First-principles data

Q: What does DFT (r2SCAN) give for a C vacancy (V_C) near the interface of SiO₂ with the polar basal faces of 4H-SiC (1.3 Å beneath the SiO₂-covered (0001) Si face of 4H-SiC, interface 1, site coordinated to 4 Si) (remark: one site in one model; the defect moves or rebonds away from this site; the same calculation in HSE06 missed its lab check)?
A: The transition level above valence band of 4H-SiC (+2/+1) is 1.05 eV.